Computed values

HSEsol run on ordered Hf0.5Ti0.5O2(100) surface in Pmn21, #31, film thickness 7.8 Å finished: theoretical band gap Eg = 5.5 eV [experiment: Hf0.5Ti0.5O2 (orthorhombic, Pbcn): optical gap = 3.42 eV (film, annealed, indirect allowed transition, XPS Hf:Ti 0.38:0.62, optical absorption)]
PBEsol+D3(BJ) run on ordered CdS0.5Se0.5 in P4/mmm, #123 finished: theoretical band gap Eg = 0.0 eV
DFT (PBE) run on Co2FeMn in Imm2, #44 finished: theoretical band gap Eg = 0.0 eV
DFT (PBE) run on ordered PbSe0.8Te0.2(100) surface in C2/m, #12, film thickness 18.9 Å finished: theoretical band gap Eg = 0.5 eV
PBE0@PBE run on ordered Mg0.5Zn0.5Se in P3m1, #156 finished: theoretical band gap Eg = 3.4 eV
DFT (PBE) run on C3Si20Sn in P3m1, #156 finished: theoretical band gap Eg = 0.0 eV
r2SCAN0 run on Sc3InAl2N6 in C2/m finished: theoretical band gap Eg = 3.5 eV
DFT (PBE) run on quartz (silicon(IV) oxide) in P3121, #152, (0001) facet, film thickness 9.1 Å finished: theoretical band gap Eg = 3.9 eV [experiment: bulk SiO2 (quartz, P3121): band gap = 9.0 eV (approximate)]
DFT (PBEsol) run on Cs2GeF6 in P-3m1 finished: theoretical band gap Eg = 6.1 eV
HSE06@PBE run on LaAgO2 in R-3m, (11-20) surface, 3.8 Å film finished: theoretical band gap Eg = 4.0 eV
HSEsol run on InN4Sc2Y(100) surface in I-4m2, #119, film thickness 11.6 Å finished: theoretical band gap Eg = 1.9 eV
DFT-LDA run on GaRu3(100) surface in I4/mmm, #139, film thickness 3.7 Å finished: theoretical band gap Eg = 0.0 eV